We ran hybrid DFT (HSE06) on chlorine on the oxygen site in AuO₃Se (P1̄) (site multiplicity 2, Wyckoff letter i, coordinates 0.39, 0.06, 0.82) and found that its (0/-) charge transition level above the VBM is 1.90 eV and its (0/-) charge transition level below the CBM is 0.38 eV.
When electrons in Ca2Ti7O16 (R-3) is calculated with HSE06 with spin–orbit coupling (remark: The electrons are so heavy that they may hop rather than move in bands, which the calculation assumes), the maximum S²σ/τ at 300 K is 21 ×10¹⁰ W/(m K² s), the maximum S²σ/τ at 600 K is 27 ×10¹⁰ W/(m K² s) and the maximum S²σ/τ at 900 K is 28 ×10¹⁰ W/(m K² s).